First-principles data

- CaAs2O6 [P-31m, trigonal]: HSE06 calculated band gap 5.78 eV
- defect chalcopyrite HgGa2Se4: HSE06 calculated band gap 1.86 eV; vs expt.: band gap = 1.95 eV (single crystal, photoelectric measurements)